DFT results

MS0 predicts that O_i (q = 0) in ordered YSc1.5Ga0.5N3 [C2/m] (36-atom cell, from the pure elements) (remark: doubtful: it includes the strain energy of another functional's geometry) has a formation energy of -0.75 eV.
GGA-PBEsol predicts that a neutral Sr vacancy (6-fold site) in Sr3MgCu3 [P21/m] (28-atom cell, from the pure elements) has a formation energy of 1.82 eV.
r2SCAN meta-GGA predicts that Nb_Hf (q = 0) in AlHfNbO6 (aluminum hafnium niobium oxide) [P42nm] (36-atom cell, from the pure elements) (remark: doubtful: two programs disagree under PBEsol) has a formation energy of 2.78 eV.
optPBE-vdW gives neutral antisite vanadium on the Pt sublattice (site 5 of 5) in TaVPt14 intermetallic [P4/mmm] (32-atom cell, from the pure elements) (remark: doubtful: it includes the strain energy of another functional's geometry) a formation energy of -1.43 eV.
SevenNet-0 (machine-learned potential) gives a neutral W vacancy (site 1 of 3) in W3MoS3Te5 [P1] (24-atom cell, from the pure elements) (remark: doubtful: it includes the strain energy of another functional's geometry) a formation energy of 1.72 eV.
MACE-MPA-0 (machine-learned potential) gives V_Sb (q = 0) (4-fold site) in Ba2ScPd4Sb3 (barium scandium palladium antimonide) [P-4m2] (30-atom cell, from the pure elements) a formation energy of 3.39 eV.
r2SCAN+SOC predicts that V_P (q = 0) (site 1 of 5) in In7P5As2 [P1] (28-atom cell, from the pure elements) (remark: doubtful: it includes the strain energy of another functional's geometry) has a formation energy of 2.90 eV.
r2SCAN+rVV10 gives V_O (q = 0) (site 1 of 2) in LiGaMn2O6 (lithium gallium manganese oxide) [R3] (40-atom cell, from the pure elements) (remark: doubtful: it includes the strain energy of another functional's geometry) a formation energy of 3.99 eV.
r2SCAN meta-GGA gives Rh_Mg (q = 0) in MgRh2PtB (magnesium rhodium platinum boride) [P4/mmm] (30-atom cell, from the pure elements) a formation energy of 3.36 eV.
GGA-PBEsol gives Br_i (q = 0) in ordered Cs0.75Rb0.25Br [I4/mmm] (32-atom cell, from the pure elements) a formation energy of 0.73 eV.
HSE06 hybrid DFT gives Ge_Al (q = 0) in La3AgAl3Ge2 (lanthanum silver aluminum germanide) [P31m] (27-atom cell, from the pure elements) (remark: doubtful: it includes the strain energy of another functional's geometry) a formation energy of 0.00 eV.
rVV10 predicts that V_O (q = 0) in HfGeO4 [I41/amd] (36-atom cell, from the pure elements) (remark: doubtful: it includes the strain energy of another functional's geometry) has a formation energy of 3.48 eV.